Simulation summary

TASK gives GaBAs2 (P-4m2) a directionally averaged hole effective mass (harmonic mean) of 0.174 m₀.
GGA-PBEsol predicts that BiLiSeTe (Pmn2<sub>1</sub>) (+1% [001] uniaxial strain) has a directionally averaged hole effective mass (harmonic mean) of 0.617 m₀, an energy relative to the unstrained structure of 0.266 meV/atom and a uniaxial stress σ (positive in tension) of 0.373 GPa.
GGA-PBEsol gives TeMoO<sub>6</sub> (P4mm) (remark: doubtful) a directionally averaged hole effective mass (harmonic mean) of 1.509 m₀.
PBE+D3 predicts that bayerite H<sub>3</sub>AlO<sub>3</sub> (-3% biaxial strain in (100), no Poisson relaxation) has a directionally averaged hole effective mass (harmonic mean) of 1.329 m₀.
GGA-PBEsol gives CdBaAsF (P4/nmm) (+3% [001] uniaxial strain) a directionally averaged hole effective mass (harmonic mean) of 0.341 m₀, an energy relative to the unstrained structure of 2.540 meV/atom and a uniaxial stress σ (positive in tension) of 1.330 GPa.
GGA-PBE predicts that ordered AlAs<sub>0.8</sub>Sb<sub>0.2</sub> (R3m) (using the Ga<sub>5</sub>As<sub>4</sub>Sb cell parameters) has a directionally averaged hole effective mass (harmonic mean) of 0.262 m₀.
GGA-PBE predicts that TiAlSnLaO<sub>6</sub> (F-43m) (remark: doubtful) has a directionally averaged hole effective mass (harmonic mean) of 0.843 m₀.
vdW-DF-cx predicts that titania-B (+1.5% [010] uniaxial strain) (remark: doubtful) has a directionally averaged hole effective mass (harmonic mean) of 3.785 m₀. When unstrained TiO2 (anatase, I41/amd) is measured, the hole mass is 0.8 m_e (298 K).
PW91 gives LiKCs<sub>2</sub>Cl<sub>4</sub> (P4mm) (remark: doubtful) a directionally averaged hole effective mass (harmonic mean) of 1.786 m₀.
GGA-PBEsol gives Ge3Hf3N8 (P-6) (-3% biaxial strain in the (0001) plane) a directionally averaged hole effective mass (harmonic mean) of 1.415 m₀.
GGA-PBE gives GaLiC (P6<sub>3</sub>/mmc) a directionally averaged hole effective mass (harmonic mean) of 0.329 m₀, a G<sub>VRH</sub> of 41.91 GPa, a Young's modulus (Voigt–Reuss–Hill average) of 105.8 GPa, a stiffness matrix element C11 of 255.3 GPa and a stiffness matrix element C12 of 139.8 GPa.
DFT-LDA predicts that ordered MoSe<sub>1.5</sub>Te<sub>0.5</sub> (Imm2) (+3% isotropic strain within the (010) plane) (remark: doubtful: the gap is so narrow that the bands may be inverted) has a directionally averaged hole effective mass (harmonic mean) of 0.858 m₀.